formula & symmetry & system & functional & result & measured \\
\hline
elpasolite ScNaCs$_2$F$_6$ & - & - & r²SCAN+rVV10 & mass density 4.44 g/cm3; cohesive energy 4.86 eV per atom & - \\
orthorhombic titanium platinum silicide (TiPtSi) & Pnma, No. 62 & - & r2SCAN meta-GGA & mass density 10.17 g/cm3; energy relative to competing phases -128 meV/atom; cohesive energy 6.08 eV per atom; density of states at the Fermi energy 0.14 per eV per atom & - \\
orthorhombic rubidium actinium hafnium oxide (RbAcHf$_2$O$_6$) & Pmn2$_1$, No. 31 & - & DFT (PBEsol) & mass density 9.04 g/cm3 & - \\
orthorhombic sodium gold telluride (NaAuTe) & Pnma, No. 62 & - & r2SCAN meta-GGA & mass density 6.38 g/cm3; energy relative to competing phases -5 meV/atom; cohesive energy 2.88 eV per atom & - \\
orthorhombic lithium tetrafluoronickelate(II) (Li$_2$NiF$_4$) & Cmmm, No. 65 & - & r²SCAN+U & mass density 3.48 g/cm3; energy relative to competing phases 55 meV/atom & Li2NiF4 (inverse spinel, Fd-3m): density = 3.44 g/cm³ \\
triclinic O$_8$S$_3$ & P1, No. 1 & - & r2SCAN meta-GGA & mass density 2.14 g/cm3; energy relative to competing phases 32 meV/atom; cohesive energy 3.94 eV per atom & - \\
WRh3 & P63/mmc & - & r2SCAN meta-GGA & mass density 14.56 g/cm3; energy relative to competing phases -58 meV/atom; cohesive energy 6.35 eV per atom; density of states at the Fermi energy 0.77 per eV per atom & - \\
cubic AlBaO$_6$PbTa & F-43m, No. 216 & - & r2SCAN meta-GGA & mass density 8.70 g/cm3; energy relative to competing phases 39 meV/atom; cohesive energy 6.21 eV per atom & - \\
λ-tantalum pentoxide & Pbam, No. 55 & - & r²SCAN+rVV10 & mass density 8.58 g/cm3; energy relative to competing phases 27 meV/atom; cohesive energy 7.52 eV per atom & Ta2O5 (rhombic): cohesive energy = 7.1745 eV per atom (0 K); Ta2O5 (tantite): density = 8.45 g/cm³ (calculated from X-ray cell) \\
SrAu2O4 & I41/a & - & r2SCAN meta-GGA & mass density 9.21 g/cm3; energy relative to competing phases -220 meV/atom; cohesive energy 4.10 eV per atom & - \\
monoclinic NaP$_5$Si$_2$ & Cm, No. 8 & - & r²SCAN+rVV10 & mass density 2.25 g/cm3; energy relative to competing phases 66 meV/atom; cohesive energy 3.78 eV per atom; density of states at the Fermi energy 0.17 per eV per atom & - \\
NaLiCd2Sb2 & P3m1 & - & r2SCAN meta-GGA & mass density 5.48 g/cm3; energy relative to competing phases 31 meV/atom; cohesive energy 2.08 eV per atom & - \\
tetragonal yttrium iridium carbide (YIrC) & P4$_2$/mmc, No. 131 & - & r²SCAN+rVV10 & mass density 9.95 g/cm3; cohesive energy 7.16 eV per atom; density of states at the Fermi energy 0.399 per eV per atom & - \\
hexagonal nickel monosilicide (NiSi) & P-62m, No. 189 & - & r2SCAN meta-GGA & mass density 5.70 g/cm3; cohesive energy 4.99 eV per atom; density of states at the Fermi energy 0.423 per eV per atom & NiSi (Pnma): density = 5.93 g/cm³ \\
trigonal zirconium diselenide (ZrSe$_2$) & P-3m1, No. 164 & non-spin-polarized & r2SCAN meta-GGA & mass density 5.36 g/cm3; cohesive energy 5.05 eV per atom & ZrSe2 (hexagonal, P-3m1): density = 5.48 g/cm³ \\
tetragonal rubidium lithium zinc sulfide (RbLiZnS$_2$) & I-4m2, No. 119 & - & r2SCAN meta-GGA & mass density 3.41 g/cm3; energy relative to competing phases -39 meV/atom; cohesive energy 3.27 eV per atom & - \\
monoclinic InF$_3$·3H$_2$O & Pc, No. 7 & - & r²SCAN+rVV10 & mass density 2.94 g/cm3; energy relative to competing phases -12 meV/atom; cohesive energy 3.77 eV per atom & - \\
cubic scandium aluminum boride (Sc$_3$AlB) & Pm-3m, No. 221 & - & DFT (PBEsol) & mass density 2.94 g/cm3; density of states at the Fermi energy 1.23 per eV per atom & - \\
trigonal Ge$_2$O$_6$Ti & P312, No. 149 & non-spin-polarized & r²SCAN+rVV10 & mass density 5.67 g/cm3; cohesive energy 5.58 eV per atom & - \\
hexagonal intermetallic LaPdSn & P6$_3$/mmc, No. 194 & - & r2SCAN meta-GGA & mass density 7.79 g/cm3; cohesive energy 4.68 eV per atom; density of states at the Fermi energy 0.826 per eV per atom & - \\
hexagonal intermetallic YHg$_3$ & P6$_3$/mmc, No. 194 & - & r2SCAN meta-GGA & mass density 12.27 g/cm3; energy relative to competing phases -52 meV/atom; cohesive energy 1.80 eV per atom; density of states at the Fermi energy 0.47 per eV per atom & - \\
tetragonal bismuth telluride (Bi$_2$Te) & P4/nmm, No. 129 & - & r²SCAN+D4 & mass density 8.50 g/cm3; energy relative to competing phases 71 meV/atom; density of states at the Fermi energy 0.18 per eV per atom & - \\
tetragonal intermetallic La$_2$PdIn$_8$ & P4/mmm, No. 123 & - & r2SCAN meta-GGA & mass density 7.70 g/cm3; energy relative to competing phases -1 meV/atom; cohesive energy 3.41 eV per atom; density of states at the Fermi energy 0.43 per eV per atom & - \\
trigonal iridium aluminum germanide (Ir$_2$Al$_2$Ge) & P-3m1, No. 164 & - & r2SCAN meta-GGA & mass density 10.90 g/cm3; cohesive energy 5.69 eV per atom; density of states at the Fermi energy 0.346 per eV per atom & - \\
tetragonal sodium scandium hydride (NaScH$_4$) & P4/mmm, No. 123 & - & r²SCAN+rVV10 & mass density 1.92 g/cm3; energy relative to competing phases 113 meV/atom; cohesive energy 2.85 eV per atom; density of states at the Fermi energy 0.08 per eV per atom & - \\
cubic palladium hydride (PdH) & Fm-3m, No. 225 & - & r²SCAN+rVV10 & mass density 10.46 g/cm3; energy relative to competing phases 38 meV/atom; cohesive energy 3.47 eV per atom; density of states at the Fermi energy 0.22 per eV per atom & cohesive energy = 3.29 eV per atom \\
NaCl-type thorium monoselenide & - & - & r²SCAN+rVV10 & mass density 9.95 g/cm3; cohesive energy 6.27 eV per atom; density of states at the Fermi energy 0.705 per eV per atom & density = 10.2 g/cm³ (NaCl type, X-ray density, X-ray diffraction) \\
monoclinic lead bismuth oxide (Pb$_4$Bi$_2$O$_7$) & C2/m, No. 12 & - & r²SCAN+rVV10 & mass density 9.28 g/cm3; energy relative to competing phases 28 meV/atom; cohesive energy 4.15 eV per atom & - \\
LuGaI & P-3m1 & - & r²SCAN+rVV10 & mass density 7.55 g/cm3; energy relative to competing phases -21 meV/atom; cohesive energy 4.11 eV per atom; density of states at the Fermi energy 0.18 per eV per atom & - \\
orthorhombic BrLa$_3$O$_4$ & Amm2, No. 38 & - & r2SCAN meta-GGA & mass density 5.59 g/cm3; cohesive energy 6.58 eV per atom & - \\
rhombohedral Ra$_3$S$_3$SeSn & R3m, No. 160 & - & r²SCAN+rVV10 & mass density 5.73 g/cm3; energy relative to competing phases 27 meV/atom; cohesive energy 4.39 eV per atom & - \\
rhombohedral potassium silver bismuth chloride (K$_2$AgBiCl$_6$) & R3, No. 146 & - & r²SCAN+rVV10 & mass density 3.51 g/cm3; energy relative to competing phases 39 meV/atom; cohesive energy 3.11 eV per atom & - \\